hexagonal VWN2 (space group P63/mmc), nonmagnetic calculation; r²SCAN; shear modulus of elasticity 169 GPa; Young modulus 436 GPa